## Al2P4S13 (P-1)
r²SCAN+rVV10 results
electron m* at 23° relative to [1−11]: 1.7 m0
electron m* at 12° relative to [111]: 7.0 m0
electron m* at 13° relative to [10−1]: 13 m0

## Ti2VIr (P42/mmc)
r2SCAN meta-GGA results
cell volume per atom: 14.8 A^3/atom

## La3InSe2 (Immm)
r²SCAN+rVV10 results
E_f: -1.69 eV per atom

## SrAg5Sn2 (Immm)
r2SCAN meta-GGA results
worst-axis resistivity scaling figure of merit ρ0 × λ: 17.5 ×10⁻¹⁶ Ω m²

## ruthenium diselenide (RuSe2) (C2/m)
r²SCAN+rVV10 results
orbital-resolved DOS at EF for Ru 4d (eV⁻¹ per Ru atom): 0.051
orbital-resolved DOS at EF for Se 4p (eV⁻¹ per Se atom): 0.037

## GdAl (Cmcm)
r2SCAN meta-GGA results
shear modulus μ: 43.4 GPa
tensile modulus: 106 GPa
ν: 0.22
ρ_calc: 6.40 g/cm^3
B: 63.4 GPa
universal anisotropy index A^U: 0.17
experiment: GdAl (rhombic, Pbcm): density 6.374 g/cm³ (X-ray density)

## BaPd2Zn2 (I4/mmm)
r2SCAN meta-GGA results
shortest Pd–Zn bond length: 2.57 Å
shortest Ba–Pd bond length: 3.43 Å

## Ta2CrRh (P4/mmm)
r2SCAN meta-GGA results
real part of the dielectric function at 633 nm: 2.4
dielectric loss factor ε″ at 633 nm wavelength: 27

## Li2PbHgBr6 (R3)
r²SCAN+rVV10 shifted to the HSE06 gap results
photon energy hν at the 1 per micron onset of direct absorption: 3.13 eV
calculated onset–gap separation (E_onset − E_gap): 0.15 eV
photon energy hν at the 10 per micron onset of direct absorption: 3.17 eV
optical absorption coefficient for vertical transitions at a wavelength of 589 nm: 0.00 per μm
limiting efficiency of a 0.5-micrometre-thick solar cell based on the direct absorption spectrum: 2.7 %

## LiRuBr6 (C2/m)
r²SCAN+rVV10 results
net magnetization: 0.00 Bohr magnetons per atom

## C9H11ClCu2O10 (Cmcm)
r²SCAN+rVV10 results
cell volume per atom: 11.3 A^3/atom

## BaScAs (P4/nmm)
r²SCAN+rVV10 results
E_f: -1.11 eV per atom

## Er2Zn(SO4)2(TeO3)2 (P-1)
r2SCAN meta-GGA results
occupation n_5d per Er atom: 1.1
VBM-referenced center of mass of the occupied Er 5d partial DOS: -3.64 eV
occupation n_3d per Zn atom: 9.9
VBM-referenced center of mass of the occupied Zn 3d partial DOS: -3.97 eV
occupation n_5s per Te atom: 1.3
VBM-referenced center of mass of the occupied Te 5s partial DOS: -7.78 eV

## Rb3PuF7 (Cm)
r2SCAN meta-GGA results
shortest Pu–F bond length: 2.22 Å
shortest Rb–F bond length: 2.75 Å

## Sc2IrCuIn4 (Amm2)
r2SCAN meta-GGA results
intensity reflection coefficient at 450 nm: 49 %
intensity reflection coefficient at 550 nm: 48 %
intensity reflection coefficient at 633 nm: 53 %
intensity reflection coefficient at 650 nm: 54 %

## YHfCu2Sn2 (P-3m1)
r2SCAN meta-GGA results
E_f: -0.48 eV per atom